r2SCAN+rVV10 run on clean (10-10) surface of GaN, reaction Ge (adatom) + Ga (top layer) → Ge (top layer) + Ga (adatom) (incorporation of an adatom), 1.32 nm² surface cell finished: Bader charge of the Ge atom (as an adatom) = 0.52 e, Bader charge of the Ge atom (in the top layer) = 1.15 e
r2SCAN run on orthorhombic HfZrO4 (space group Cmmm), Ge_Zr center finished: Q_Bader(Ge), q = 0 = 2.52 e, Q_Bader(Ge), q = -2 = 1.43 e
r2SCAN run on MgO, Ge_Mg center finished: Q_Bader(Ge), q = +2 = 2.48 e, Q_Bader(Ge), q = 0 = 1.22 e
r2SCAN run on wurtzite BeO (space group P63mc), Ge on Be's site finished: Q_Bader(Ge), q = +2 = 2.47 e, Q_Bader(Ge), q = +1 = 1.85 e, Q_Bader(Ge), q = 0 = 1.32 e, Q_Bader(Ge), q = -1 = 0.71 e, Q_Bader(Ge), q = -2 = 0.02 e, Q_Bader(Ge), q = -3 = -0.63 e
r2SCAN run on monoclinic InAl7N8 (space group Cm), Ge_In center, ordered alloy finished: Q_Bader(Ge), q = +1 = 2.05 e
r2SCAN+rVV10 run on monoclinic As2Se3 (space group C2/m), Ge_As center, 4i Wyckoff site, 6 Se neighbours, mean distance 2.68 Å finished: Q_Bader(Ge), q = +1 = 1.00 e, Q_Bader(Ge), q = 0 = 0.87 e, Q_Bader(Ge), q = -1 = 0.76 e
r2SCAN run on zinc-blende AlP (space group F-43m), Ge on Al's site finished: Q_Bader(Ge), q = +1 = 0.78 e
r2SCAN run on monoclinic Al7BN8 (space group Cm), Ge_Al center, chemically ordered alloy, 4b site, 4 N neighbors, mean bond length 1.88 Å (remark: this charge state isn't settled) finished: Q_Bader(Ge), q = +1 = 2.05 e, Q_Bader(Ge), q = -1 = 1.01 e